Calculated properties

compound & system & functional & remark & log10 of the high-pressure-limit rate constant (cm³ molecule⁻¹ s⁻¹) at 100 °C & log10 of the high-pressure-limit rate constant (cm³ molecule⁻¹ s⁻¹) at 200 °C & log10 of the high-pressure-limit rate constant (cm³ molecule⁻¹ s⁻¹) at 300 °C & log10 of the high-pressure-limit rate constant (cm³ molecule⁻¹ s⁻¹) at 400 °C \\
\hline
gas-phase abstraction Rh(C2H4)2(acac) + Cl → Rh(CH3C(O)CHC(CH2)O)(C2H4)2 + HCl & acac: acetylacetonate & transition-state theory with Eckart tunneling on r²SCAN-D4//ωB97X-D3(BJ) & not checked against measurements; a lower saddle may exist; the pair may be trapped as a complex & -9.4 & -9.4 & -9.3 & -9.3 \\
exchange reaction SnH(CH$_{3}$)$_{3}$(g) + AlH$_{3}$(g) → SnH$_{2}$(CH$_{3}$)$_{2}$(g) + AlH$_{2}$(CH$_{3}$)(g) & - & transition-state theory with Eckart tunneling on r²SCAN-D4//ωB97X-D3(BJ) & not checked against measurements & -15.4 & -15.0 & -14.8 & -14.5 \\
reaction of SiF$_{4}$ with CH$_{3}$C(O)OH to form SiF$_{3}$OC(CH$_{3}$)(O) and HF in the gas phase & - & transition-state theory with Eckart tunneling on CCSD(T)//ωB97X-D3(BJ) & the same calculation in ωB97M-V missed its lab check on rates; part of the path wasn't followed, so the barrier may be higher & -21.3 & -19.8 & -18.8 & -18.1 \\
the gas-phase abstraction Ti(CH3)Cl3 + NH2 → Ti(CH2)Cl3 + NH3 & - & transition-state theory with Eckart tunneling on PBE0-D3(BJ)//ωB97X-D3(BJ) & not checked against measurements & -13.9 & -13.7 & -13.5 & -13.4 \\